Simulation summary

With DFT (r2SCAN), we obtain for a Ga atom (bonded to 5 O; 3.06 Å from the defect) at interstitial H (charge +1; as a hydroxyl; nearest metals Ga at 2.5 Å, In at 2.6 Å, Ga at 2.6 Å, Ga at 2.7 Å and In at 2.8 Å) in amorphous InGaO_x (In/Ga = 1/5) (remark: not checked against measurements; a learned potential made the glass; without the cell's charged background, about 0.2 eV higher per unit of positive charge; with the core hole its sign may differ) an initial-state Ga 1s binding-energy shift (relative to its element's mean in the defect-free film) of 0.63 eV and an initial-state Ga 1s binding-energy shift (relative to the same atom without the defect) of 0.15 eV.